{"formula": "Ba3ZnGe2", "sg": "No. 62", "xc": "r2SCAN+rVV10", "net magnetic moment μ [μB/atom]": 0.0}
{"formula": "Cu23MgO24", "sg": "No. 2", "xc": "r2SCAN+U", "volume [A^3/atom]": 10}